Calculated properties

PBEsol ΔSCF on r²SCAN+rVV10 geometries gives an F atom (bonded to C; one of 6 alike) of gaseous (hexafluoroacetylacetonato)(vinyltrimethylsilane)copper (Cu(hfac)(vtms)) (molecule in vacuo) (remark: its lab check passed, but lacked some of these elements) a F 1s binding energy (referenced to the vacuum level, calibrated to one measured line) of 693.84 eV and a F 1s binding energy shift relative to F bonded to H in gas-phase HF of -0.47 eV.

r²SCAN+rVV10//rev-vdW-DF2 gives MoCl4 (P-31m, No. 162) (remark: not checked against measurements; has imaginary modes; open d shells are described poorly without a U) a Gibbs free energy of formation at 200 °C from solid Mo and Cl2 gas at 1 bar (harmonic approximation) of -0.781 eV/atom, a Gibbs free energy of formation at 300 °C from solid Mo and Cl2 gas at 1 bar (harmonic approximation) of -0.718 eV/atom and a Gibbs free energy of formation at 400 °C from solid Mo and Cl2 gas at 1 bar (harmonic approximation) of -0.655 eV/atom.

r²SCAN gives TiSi2 (Fddd, No. 70) (structure type C54, axis convention c > a > b, tensile axis [101], other σij = 0) a lateral strain ε_lat parallel to [010] at 15% axial extension of -2.0 %, a lateral strain ε_lat parallel to [010] at 15.7% axial extension of -2.2 %, a lateral strain ε_lat parallel to [010] at 16.2% axial extension of -2.4 %, a lateral strain ε_lat parallel to [010] at 16.9% axial extension of -2.6 % and a lateral strain ε_lat parallel to [010] at 17.5% axial extension of -2.9 %.

r²SCAN on HSE06 geometries gives a defect pair of Mn at an interstitial site and B on a lattice site (Mn(i)–B(Si)) in diamond cubic Si (charge 0, spin 2, about Cs symmetry, nucleus: Si with 4 Si at 2.36 to 2.41 Å and 1 Mn at 2.76 Å, 2.76 Å from the atom with the most spin) a net spin within the atom's Voronoi cell of 0.034 electrons.